First-principles data

Q: What does r2SCAN+D3(BJ) give for 4H-S₂Sn (+1.5% biaxial strain in the (0001) plane)?
A: The V/N is 23.4 Å^3/atom.

Q: What does MACE-MPA-0 (machine-learned potential) give for orthorhombic MgZr₃ in Fmmm?
A: The V/N is 22.4 Å^3/atom.